Simulation summary

Crystal, Space group, System, Method, Result
monoclinic hafnium dioxide, "P21/c, No. 14", "Si_Hf defect, neutral charge state, relaxed off-site Si configuration", HSE06 hybrid DFT, silicon–oxygen separation for the 4th closest O in the combined coordination environment of Si and its unrelaxed site 1.72 Å; Si–O bond-stretching force constant (4th closest O atom among the neighbours of Si and of its original site) 11.4 eV/Å²; silicon–oxygen separation for the 5th closest O in the combined coordination environment of Si and its unrelaxed site 2.70 Å; Si–O bond-stretching force constant (5th closest O atom among the neighbours of Si and of its original site) -3.1 eV/Å²; silicon–oxygen separation for the 6th closest O in the combined coordination environment of Si and its unrelaxed site 2.82 Å; Si–O bond-stretching force constant (6th closest O atom among the neighbours of Si and of its original site) -2.8 eV/Å²
alpha-Al2O3, R-3c, "interstitial Si, charge +4", r2SCAN meta-GGA, shortest Si–O distance around Si (×6) 1.77 Å; Si–O stretching force constant for the 6 nearest O neighbors 7.6 eV/Å²; shortest Si–Al distance around Si (×2) 2.33 Å; Si–Al stretching force constant for the 2 nearest Al neighbors 13.2 eV/Å²
wurtzite BeO, P63mc, "Si on Be's site, neutral", r2SCAN meta-GGA, shortest Si–O distance around Si (×2) 1.72 Å; Si–O stretching force constant for the 2 nearest O neighbors 14.0 eV/Å²; 3rd shortest Si–O interatomic distance 1.76 Å; k_stretch(Si–O) for the 3rd nearest O 10.7 eV/Å²; distance between Si and its 4th closest O neighbour 1.89 Å; Si–O stretching force constant for the 4th nearest O atom 0.5 eV/Å²
rutile germanium oxide, "P42/mnm, No. 136", "Si_Ge defect, charge state q = 0", DFT (PBEsol), shortest Si–O distance around Si (×4) 1.81 Å; Si–O stretching force constant for the 4 nearest O neighbors 5.0 eV/Å²; interatomic distance r between Si and its 5th–6th closest O atoms 1.85 Å; bond-stretching force constant k between Si and its 5th through 6th closest O atoms 1.4 eV/Å²
indium gallium zinc oxide, "R3m, No. 160", "Si_Ga defect, ordered cell, defect charge +1", DFT (PBEsol), shortest Si–O distance around Si (×3) 1.73 Å; Si–O stretching force constant for the 3 nearest O neighbors 10.9 eV/Å²; distance between Si and its 4th closest O neighbour 1.82 Å; Si–O stretching force constant for the 4th nearest O atom 3.6 eV/Å²; distance between Si and its 5th closest O neighbour 1.84 Å; Si–O stretching force constant for the 5th nearest O atom 2.9 eV/Å²